[r2SCAN+rVV10] beta-In2Se3 in R-3m: area-normalized exfoliation energy = 17.8 meV/Å²
[r2SCAN] ordered PdI0.5Br0.5Cl in Pc: area-normalized exfoliation energy = 5.9 meV/Å²
[optB86b-vdW] InOCl in Pmmn: area-normalized exfoliation energy = 15.6 meV/Å², monolayer ionization potential = 7.83 eV, net magnetic moment per unit area of a freestanding monolayer = 0 μB per nm², calculated difference between the minimum direct gap and the fundamental band gap of the freestanding monolayer = 0.22 eV, calculated ΔEg (free-standing 1L − bulk) = 0.31 eV
[r2SCAN] Zn2P2S6 in P-1: area-normalized exfoliation energy = 4.2 meV/Å²
[vdW-DF3-opt2] La3Te2I2 in R-3m: area-normalized exfoliation energy = 14.4 meV/Å²
[r2SCAN+D4] anorpiment (As2S3): area-normalized exfoliation energy = 15.7 meV/Å²
[r2SCAN+rVV10] Rb2O in R-3m: area-normalized exfoliation energy = 10.8 meV/Å²
[r2SCAN+rVV10] 3R-MoTe2: area-normalized exfoliation energy = 21.7 meV/Å²
[optB86b-vdW] LiOH·H2O in Cmc21: area-normalized exfoliation energy = 24.5 meV/Å²
[r2SCAN+D4] AgI in P63/mmc: area-normalized exfoliation energy = 18.0 meV/Å²
[r2SCAN+D4] RhOBr in Pmmn: area-normalized exfoliation energy = 15.8 meV/Å², electron affinity (EA) of the free-standing layer = 4.98 eV
[r2SCAN+rVV10] GaAsO3 in R-3, orbitals: As Ga O: area-normalized exfoliation energy = 15.4 meV/Å², relative As-s weight at the valence band edge of the isolated layer = 15 %, relative As-p weight at the valence band edge of the isolated layer = 19 %, relative Ga-s weight at the valence band edge of the isolated layer = 0.0 %, relative Ga-p weight at the valence band edge of the isolated layer = 0.0 %, relative O-s weight at the valence band edge of the isolated layer = 0.0 %
[r2SCAN+rVV10] alpha-TiNI in Pmmn: area-normalized exfoliation energy = 17.2 meV/Å², monolayer ionization potential = 5.57 eV, net magnetic moment per unit area of a freestanding monolayer = 0 μB per nm², calculated difference between the minimum direct gap and the fundamental band gap of the freestanding monolayer = 0.00 eV, calculated ΔEg (free-standing 1L − bulk) = 0.10 eV
[r2SCAN+rVV10] BiTeI in P3m1: area-normalized exfoliation energy = 15.2 meV/Å²
[r2SCAN+rVV10] Be2(BH4)F3 in P-1: area-normalized exfoliation energy = 9.7 meV/Å²
[r2SCAN+D4] PtSe2 in P21/c: area-normalized exfoliation energy = 23.8 meV/Å²